reaction Ru(EtCp)(dmpd)* + O* → Ru(CH3C(CH)CHC(CH2)CH3)(EtCp)* + OH* on Ru(0001) precovered with 7.5 O per nm², 1.59 nm² cell, dmpd: 2,4-dimethylpentadienyl by rev-vdW-DF2 => TS C···H distance (bond cleavage) 1.51 angstrom, dTS(H-O), forming bond 1.33 angstrom, magnitude of the TS imaginary frequency with the slab atoms held fixed 1406 cm^-1, net Bader charge on the adsorbate in the activated complex -0.30 e, zero-point vibrational energy correction to the forward reaction barrier -0.18 eV